Calculated properties

compound	symmetry	method	computed Eg [eV]
TiRb2CsF7	P4/mbm	hybrid DFT (HSE06)	5.02
PuPa2Ce3P6	C2/m	hybrid DFT (HSE06)	0.00
UMnBa2O6	Fm-3m	hybrid DFT (HSE06)	2.31
CsHSeO4	P2_1/c	hybrid DFT (HSE06)	5.97
InAgNa2Br6	R3	hybrid DFT (HSE06)	2.60
GaSc2F9	P-3m1	hybrid DFT (HSE06)	9.08
BiCaCsCl6	P312	hybrid DFT (HSE06)	5.09
MnCeCsO3	Cmcm	hybrid DFT (HSE06)	2.42